DFT results

| Crystal | Space group | Case | Theory | Result | expt. |
|---|---|---|---|---|---|
| W-Rh compound WRh | No. 187 | - | PBEsol | density 16.38 g/cc; mean NN distance 2.719 angstrom; a 2.760 angstrom; length of lattice vector c 4.406 angstrom; mean distance d_avg of the 12 nearest atoms from the Rh site 2.739 angstrom | - |
| rock-salt RbH | - | (001)-plane biaxial strain: +1.5% | PBEsol | density 2.712 g/cc; mean NN distance 2.942 angstrom; shortest H nearest-neighbour distance 2.942 angstrom; longest H bond length in the first coordination shell 3.000 angstrom; out-of-plane strain ε⊥ for the (001) orientation -0.463 % | unstrained RbH (cubic, Fm-3m): density = 2.6 g/cm³ (298 K) |
| MnHfO₂Br₂ | No. 35 | - | rev-vdW-DF2 | density 5.801 g/cc; mean NN distance 2.256 angstrom; a 7.142 angstrom; lattice parameter b 7.932 angstrom; length of lattice vector c 8.594 angstrom; mean distance d_avg of the 4 nearest atoms from the Hf site 2.053 angstrom | - |
| lanthanum zinc iron oxide LaZnFeO₄ | No. 160 | - | PBEsol | density 5.725 g/cc; mean NN distance 1.953 angstrom; a 3.740 angstrom; length of lattice vector c 23.28 angstrom; mean distance d_avg of the 6 nearest atoms from the La site 2.384 angstrom | - |
| magnesium copper zinc oxide MgCuZn₂O₄ | No. 111 | - | PBE | density 4.795 g/cc; mean NN distance 1.987 angstrom; a 4.635 angstrom; length of lattice vector c 4.556 angstrom; mean distance d_avg of the 4 nearest atoms from the Cu site 2.014 angstrom | - |
| titanium platinum silicide TiPtSi | No. 216 | uniaxial strain ε = +0.5% along [001] | PBE | density 8.770 g/cc; mean NN distance 2.554 angstrom; shortest Pt nearest-neighbour distance 2.554 angstrom; longest Pt bond length in the first coordination shell 2.554 angstrom; average Poisson strain -0.186 % | - |
| Na-Pb compound NaPb | No. 123 | - | PBEsol | density 6.965 g/cc; mean NN distance 3.369 angstrom; a 3.369 angstrom; length of lattice vector c 4.835 angstrom; mean distance d_avg of the 12 nearest atoms from the Pb site 3.386 angstrom | - |
| ZnGeO₂ | No. 12 | - | rev-vdW-DF2 | density 5.877 g/cc; mean NN distance 2.045 angstrom; a 4.426 angstrom; lattice parameter b 4.264 angstrom; length of lattice vector c 10.19 angstrom; lattice parameter β (conventional cell) 91.38 deg | - |
| copper mercury titanium telluride Cu₂HgTiTe₄ | No. 121 | - | r2SCAN | density 6.349 g/cc; mean NN distance 2.624 angstrom; a 6.153 angstrom; length of lattice vector c 12.24 angstrom; mean distance d_avg of the 4 nearest atoms from the Ti site 2.638 angstrom | - |
| D023-ZrGa3 | I4/mmm | - | PBEsol | density 7.461 g/cc; mean NN distance 2.780 angstrom; a 3.930 angstrom; length of lattice vector c 17.32 angstrom; mean distance d_avg of the 12 nearest atoms from the Ga site 2.876 angstrom | a = 3.965, c = 17.461 Å (tetragonal) |
| Cd4SeTe3 | P-4m2 | - | PBEsol | density 5.794 g/cc; mean NN distance 2.753 angstrom; a 4.535 angstrom; mean distance d_avg of the 4 nearest atoms from the Cd site 2.769 angstrom | - |
| ordered Hf₀.₂₅Ti₀.₇₅Si | No. 47 | - | PBEsol | density 6.060 g/cc; mean NN distance 2.621 angstrom; a 3.662 angstrom; lattice parameter b 4.273 angstrom; length of lattice vector c 7.609 angstrom; mean distance d_avg of the 12 nearest atoms from the Hf site 2.797 angstrom | - |